Calculated properties

gaseous Si(OH), name: hydroxosilicon by binary-encounter-Bethe (BEB) theory on Hartree-Fock orbitals with an ωB97M-V threshold (remark: this method missed its lab check) → peak total electron-impact ionization cross section 5.62 Å²
gaseous Rh(EtCp)(C2H4), name: (ethylcyclopentadienyl)(ethylene)rhodium by binary-encounter-Bethe (BEB) theory on G0W0 levels//ωB97X-D3(BJ) (remark: not checked against measurements) → peak total electron-impact ionization cross section 32.0 Å², electron energy at the peak of the ionization cross section 71 eV
gaseous SiCl(OMe), name: chloro(methoxo)silicon by binary-encounter-Bethe (BEB) theory on Hartree-Fock orbitals with an ωB97M-V threshold (remark: this method missed its lab check) → peak total electron-impact ionization cross section 10.2 Å²
gaseous WOCl4(thf), name: tetrachlorooxo(tetrahydrofuran)tungsten by binary-encounter-Bethe (BEB) theory on G0W0 levels//ωB97X-D3(BJ) (remark: not checked against measurements) → peak total electron-impact ionization cross section 32.2 Å², electron energy at the peak of the ionization cross section 74 eV
gaseous GaH(OH), name: hydrido(hydroxo)gallium by binary-encounter-Bethe (BEB) theory on Hartree-Fock orbitals with an ωB97M-V threshold (remark: this method missed its lab check) → peak total electron-impact ionization cross section 5.26 Å²
gaseous PdCl2(cod), name: dichloro(1,5-cyclooctadiene)palladium by binary-encounter-Bethe (BEB) theory on G0W0 levels//ωB97X-D3(BJ) (remark: not checked against measurements) → peak total electron-impact ionization cross section 34.1 Å², electron energy at the peak of the ionization cross section 72 eV
gaseous Mg(OH)(OiPr), name: hydroxo(isopropoxo)magnesium by binary-encounter-Bethe (BEB) theory on G0W0 levels//ωB97X-D3(BJ) (remark: this method missed its lab check) → peak total electron-impact ionization cross section 15.6 Å²
gaseous VCp, name: (cyclopentadienyl)vanadium by binary-encounter-Bethe (BEB) theory on G0W0 levels//ωB97X-D3(BJ) (remark: not checked against measurements) → peak total electron-impact ionization cross section 16.6 Å², electron energy at the peak of the ionization cross section 68 eV
gaseous TiCl3(dmp), name: trichloro(3-dimethylaminopropyl)titanium by binary-encounter-Bethe (BEB) theory on Hartree-Fock orbitals with an ωB97M-V threshold (remark: not checked against measurements) → peak total electron-impact ionization cross section 26.7 Å², electron energy at the peak of the ionization cross section 76 eV
gaseous AlI, name: aluminium monoiodide by binary-encounter-Bethe (BEB) theory on Hartree-Fock orbitals with an ωB97M-V threshold (remark: this method missed its lab check) → peak total electron-impact ionization cross section 9.44 Å²
gaseous Sc(NH2), name: amidoscandium by binary-encounter-Bethe (BEB) theory on G0W0 levels//ωB97X-D3(BJ) (remark: not checked against measurements) → peak total electron-impact ionization cross section 8.51 Å², electron energy at the peak of the ionization cross section 57 eV
gaseous Ta(NEt2), name: (diethylamido)tantalum by binary-encounter-Bethe (BEB) theory on G0W0 levels//ωB97X-D3(BJ) (remark: not checked against measurements) → peak total electron-impact ionization cross section 22.1 Å², electron energy at the peak of the ionization cross section 64 eV
gaseous BH2(OH), name: hydroxyborane by binary-encounter-Bethe (BEB) theory on Hartree-Fock orbitals with an ωB97M-V threshold (remark: this method missed its lab check) → peak total electron-impact ionization cross section 4.20 Å²
gaseous Zr(SH)3, name: tris(sulfanyl)zirconium by binary-encounter-Bethe (BEB) theory on G0W0 levels//ωB97X-D3(BJ) (remark: not checked against measurements) → peak total electron-impact ionization cross section 18.1 Å², electron energy at the peak of the ionization cross section 60 eV
gaseous Co(MeCp)(CO)2, name: dicarbonyl(methylcyclopentadienyl)cobalt by binary-encounter-Bethe (BEB) theory on G0W0 levels//ωB97X-D3(BJ) (remark: not checked against measurements) → peak total electron-impact ionization cross section 24.4 Å², electron energy at the peak of the ionization cross section 86 eV
gaseous NbMe, name: methylniobium by binary-encounter-Bethe (BEB) theory on G0W0 levels//ωB97X-D3(BJ) (remark: not checked against measurements) → peak total electron-impact ionization cross section 11.4 Å², electron energy at the peak of the ionization cross section 57 eV
gaseous Co(iPr-amd)2, name: bis(N,N'-diisopropylacetamidinato)cobalt by binary-encounter-Bethe (BEB) theory on Hartree-Fock orbitals with an ωB97M-V threshold (remark: not checked against measurements; its ionization threshold is unsure) → peak total electron-impact ionization cross section 51.0 Å², electron energy at the peak of the ionization cross section 80 eV
gaseous IrBr(CO)3, name: bromotricarbonyliridium by binary-encounter-Bethe (BEB) theory on G0W0 levels//ωB97X-D3(BJ) (remark: not checked against measurements) → peak total electron-impact ionization cross section 19.4 Å², electron energy at the peak of the ionization cross section 78 eV
gaseous SiMe3(hfac), name: (hexafluoroacetylacetonato)trimethylsilane by binary-encounter-Bethe (BEB) theory on G0W0 levels//ωB97X-D3(BJ) (remark: this method missed its lab check) → peak total electron-impact ionization cross section 29.8 Å²
gaseous As2H4, name: diarsane by binary-encounter-Bethe (BEB) theory on G0W0 levels//ωB97X-D3(BJ) (remark: this method missed its lab check) → peak total electron-impact ionization cross section 10.4 Å²